ordered AuIn$_{0.75}$Ga$_{0.25}$ in No. 13 | r2SCAN | resistivity times mean free path along worst axis 12.8 ×10⁻¹⁶ Ω m²
Y$_6$GaTe$_3$Se$_2$ in No. 12 | r2SCAN+rVV10 | resistivity times mean free path along worst axis 35.8 ×10⁻¹⁶ Ω m²
LaMg$_2$Ge$_2$ in No. 139 | r2SCAN | resistivity times mean free path along worst axis 26.8 ×10⁻¹⁶ Ω m²
Sc$_5$S$_2$ in No. 15 | r2SCAN | resistivity times mean free path along worst axis 51.2 ×10⁻¹⁶ Ω m²
FePd$_6$Sn in No. 123 | r2SCAN | resistivity times mean free path along worst axis 21.8 ×10⁻¹⁶ Ω m²
Y$_9$Al$_3$N$_2$ in No. 164 | r2SCAN | resistivity times mean free path along worst axis 29.9 ×10⁻¹⁶ Ω m² | spin polarisation of current 1 %
Ca2ScIr7P3 in Cm | r2SCAN | resistivity times mean free path along worst axis 40.8 ×10⁻¹⁶ Ω m²
Ba$_2$Pt$_4$AgGe$_3$ in No. 115 | r2SCAN | resistivity times mean free path along worst axis 32.3 ×10⁻¹⁶ Ω m²
Mn4Co8GeSi3 in R-3m | r2SCAN | resistivity times mean free path along worst axis 17.2 ×10⁻¹⁶ Ω m² | spin polarisation of current 100 %
La$_3$Mg$_2$Ag$_4$ in No. 12 | r2SCAN | resistivity times mean free path along worst axis 30.6 ×10⁻¹⁶ Ω m²
Y2Pd4Ga5 in Fmmm | r2SCAN | resistivity times mean free path along worst axis 24.9 ×10⁻¹⁶ Ω m²
Ba$_3$Zn$_5$ in No. 12 | r2SCAN | resistivity times mean free path along worst axis 60.7 ×10⁻¹⁶ Ω m²
BaAg$_4$Au$_8$ in No. 139 | r2SCAN | resistivity times mean free path along worst axis 21.4 ×10⁻¹⁶ Ω m²
Ca3TaNb3N8 in R-3m | r2SCAN | resistivity times mean free path along worst axis 31.0 ×10⁻¹⁶ Ω m²
LaAuZn$_3$ in No. 107 | r2SCAN | resistivity times mean free path along worst axis 16.2 ×10⁻¹⁶ Ω m²
Au$_2$GaSb in No. 160 | r2SCAN | resistivity times mean free path along worst axis 12.2 ×10⁻¹⁶ Ω m²
Hf2Mo2C3 in C2/m | r2SCAN | resistivity times mean free path along worst axis 23.6 ×10⁻¹⁶ Ω m²
EuBiO$_2$F in No. 11 | r2SCAN | resistivity times mean free path along worst axis 157 ×10⁻¹⁶ Ω m² | spin polarisation of current -68 %
Gd$_5$Mg$_3$ in No. 123 | r2SCAN | resistivity times mean free path along worst axis 112 ×10⁻¹⁶ Ω m² | spin polarisation of current -18 %
SrGaSi in P63/mmc | r2SCAN | resistivity times mean free path along worst axis 36.5 ×10⁻¹⁶ Ω m²
SrMg$_4$Zn in No. 51 | r2SCAN | resistivity times mean free path along worst axis 30.2 ×10⁻¹⁶ Ω m²
Sc$_2$Fe$_3$Al in No. 194 | r2SCAN | resistivity times mean free path along worst axis 38.4 ×10⁻¹⁶ Ω m²
NiPt$_3$B$_2$ in No. 12 | r2SCAN | resistivity times mean free path along worst axis 12.7 ×10⁻¹⁶ Ω m²
La$_5$N$_4$F in No. 71 | r2SCAN | resistivity times mean free path along worst axis 33.4 ×10⁻¹⁶ Ω m²